DD-PBE0 on HSE06 geometries run on wurtzite AlN [P63mc], Zn on Al's site next to a vacancy of Al, charge -1, spin 3/2, about Cs symmetry, nucleus: Al with 4 N at 1.86 to 1.89 Å, 5.02 Å from the atom with the most spin, mean of 2 alike (remark: the isotropic part lacks core polarization) finished: isotropic ²⁷Al hyperfine coupling a = -9.13 MHz, axial ²⁷Al hyperfine coupling b (A∥ = a + 2b) = 0.36 MHz